First-principles data

Q: What does DFT-r2SCAN give for an O atom (bonded to 2 Ga and 1 Zn; to 1 In, 2 Ga and 1 Zn without the defect; 2.19 Å from the defect) at an O vacancy (charge +2; the missing O was bonded to 1 In, 2 Ga and 1 Zn; nearest metals In at 2.2 Å, Ga at 2.2 Å, Ga at 2.4 Å, Zn at 3.1 Å and Ga at 3.2 Å) in amorphous 4:2:3 indium-gallium-zinc oxide (remark: such values missed their lab check; a learned potential made the glass; the structure isn't a minimum in HSE06)?
A: The quadrupole coupling C_Q of ¹⁷O is 5.12 MHz and the field-gradient asymmetry η is 0.76.